Calculated properties

formula	space group	system	theory	remark	result	measured
ordered AlSb₀.₇₅As₀.₂₅	P4̄3m	-	revPBE	doubtful: it includes the strain energy of another functional's geometry	mixing enthalpy with respect to F4̄3m AlSb and F4̄3m AlAs 24.36 meV per atom	-
GeSe₂	-	(110)-oriented film, about 7 Å thick	GGA-PBEsol	-	cell parameter a 6.621 Å; length of lattice vector b 9.363 Å; average distance from each atom to its closest neighbor 2.433 Å; thickness between the outermost atoms 6.348 Å	-
ZrGeTe₄	Cmc2₁	(110) surface, 7.7 Å film	GGA-PBE	-	γ_surf 0.5 J/m2	-
Hf₂Ag	I4/mmm	-	r²SCAN	doubtful: it includes the strain energy of another functional's geometry	E_form -0.1 eV/atom	-
CoB	Pnma	(100) surface, 12.9 Å film	GGA-PBE	-	γ_surf 3.0 J/m2	-
NiCo₂SiGe	P6̄m2	(112̄0) surface, 5.7 Å film	GGA-PBE	-	average distance from each atom to its closest neighbor 2.338 Å; z_max − z_min of the slab's atomic positions 4.019 Å; min. internuclear distance 2.210 Å	-
HfTi3O8	Amm2	-	GGA-PBE	doubtful	me* 1.55 m₀	-
Mo6TlSe8	R-3	-	GFN1-xTB (tight binding)	-	mean density of states in a window of roughly ±0.4 eV centred on EF 0.842 states/eV per atom	-
Al2S3	R-3c	(0001) surface, 8.2 Å film	GGA-PBEsol	-	γ_surf 0.1 J/m2	-
L12 Ni₃Fe	-	-	GGA-PBE	-	magnetization M 1.2 μ_B/atom	saturation moment per atom = 1.2 μB (Cu3Au type, ordered, approximate)
SnSiO4	Pc	(010) surface, 16.0 Å film	HSE06@PBE	-	VBM depth below vacuum 9.6 eV	-
LiZn₃SbO₆	R3̄c	Cd-for-Li substitution, 1 in 4	GGA-PBE	-	substitution energy E_sub 3.2 eV	-